First-principles data

With PBEsol, we obtain for the (001) surface of RuNiSi2 in P21 (4.6 Å film) a surface energy σ of 2.09 J/m^2.
Calculations on an orthorhombic NbS4V(010) slab in Cmmm (16.6 Å thick film) with PBE (remark: doubtful: it includes the strain energy of another functional's geometry) yield a surface energy σ of 0.18 J/m^2.
With HSE06@PBE, we obtain for an orthorhombic ordered Sn0.5Si0.5O2(010) slab in Cmmm (13.0 Å thick film) a calculated smallest direct gap of 3.155 eV.
Calculations on a tetragonal IrO4Pt(100) slab in P-421m (4.6 Å thick film) with PBE yield a surface energy σ of 1.35 J/m^2.
Calculations on a neutral N vacancy in Ti3CN2 in P-3m1 (24-atom cell, from the pure elements) with r²SCAN yield a formation enthalpy of 3.05 eV.
Calculations on a tetragonal AgCl2Na(110) slab in P4/mmm (11.0 Å thick film) with HSE06@PBE yield a CBM depth below vacuum of 3.20 eV.
With LDA, we obtain for the (11-20) surface of Al2O3 in R3m (7.6 Å film) (remark: doubtful: it includes the strain energy of another functional's geometry) a surface energy σ of 2.20 J/m^2. When Al2O3 (phase not stated) is measured, the mean surface energy is 0.905 J/m² (polycrystal).
Calculations on a monoclinic Hf2N2O(100) slab in C2/m (4.4 Å thick film) with PBE0+D3(BJ) yield a calculated E_gap of 3.15 eV.
With PBEsol, we obtain for monoclinic AlGaS3 in Cc a compression modulus of 35 GPa.
With rSCAN, we obtain for a Ge_{i}⁰ center in rhombohedral ordered Sn0.25Si0.25Ge0.5 in R3m (28-atom supercell) a D(E) averaged from about 0.4 eV below to about 0.4 eV above E_F of 0.126 states/eV per atom.
With PBEsol, we obtain for a neutral O interstitial in Pb4SnS4Te in Cm (30-atom cell) a maximum host-atom displacement Δr_max of 0.473 Å.
With PBE, we obtain for a trigonal Al2Si2Sr(11-20) slab in P-3m1 (8.4 Å thick film) a CBM depth below vacuum of 2.93 eV.
With rev-vdW-DF2, we obtain for a monoclinic ordered TiGe0.5Si1.5(001) slab in P2/c (8.6 Å thick film) a D(E) averaged from about 0.2 eV below to about 0.2 eV above E_F of 0.697 states/eV per atom.
With LDA, we obtain for an As_{S} center in marcasite FeS2 in Pnnm (substitution level 1/16) a lattice parameter a of 4.395 Å, a b lattice parameter of 5.338 Å, a length of lattice vector c of 3.316 Å, an average distance from the dopant site to its 4 nearest neighbors of 2.285 Å and a ΔV/V (per-atom volumes) of 1.315 %.
With PBEsol, we obtain for a neutral Li interstitial in InAlN2 in P3m1 (under +1.5% of biaxial strain in the (0001) plane (on the ordered crystal's own axes), 36-atom cell, from the pure elements) (remark: doubtful: it includes the strain energy of another functional's geometry) a formation enthalpy of 0.70 eV.
Calculations on orthorhombic AlGaKNaTe4 in I222 with PBEsol yield a direction-averaged hole mass m_h (harmonic mean) of 0.520 m0, a G_Hill of 13.22 GPa, a Young's modulus (Voigt–Reuss–Hill average) of 33.27 GPa, a maximum zone-centre phonon frequency ω_max of the modelled cell of 309.7 cm⁻¹, an enthalpy of mixing ΔH_mix from the I422 end members KNaAl2Te4 and KNaGa2Te4 of 0.973 meV/atom and a VRH Poisson's ratio of 0.259.